compound & space group & case & method & computed band gap [eV] \\
\hline
SnGeSeTe & Pm & -1.5% biaxial strain in the (001) plane & rev-vdW-DF2 & 0.00 \\
BaBF5 & Pmn21 & - & DFT (PBEsol) & 7.82 \\
PbS2O8 & C2/m & - & hybrid DFT (HSE06) & 2.47 \\
Bi4STe5 & Cm & +2.25% shear strain between [010] and [001] & r2SCAN-L & 0.68 \\
Cu2ZnSnS2Se2 & P1 & P1 order with 67% unlike pairs & r2SCAN0 & 1.97 \\
Ga4SeS3 & Cm & - & HSE06+D3(BJ) & 2.21 \\
ZnPd2In & Fm-3m & - & DFT (r2SCAN) & 0.00 \\
Ti6C5S & C2/m & at 9 GPa & hybrid DFT (HSE06) & 0.00 \\
MoPt2Cd & P4/mmm & - & hybrid DFT (HSE06) & 0.00 \\
Y3Cu4As4 & Immm & - & optB88-vdW & 0.00 \\
Ba5Ga5Sn & P-6m2 & +3.6% biaxial strain in the (0001) plane, other dimensions held & HSEsol+SOC & 0.00 \\
Y3PSb2 & P-3m1 & +0.75% biaxial strain in the (0001) plane & DFT (LDA) & 0.00 \\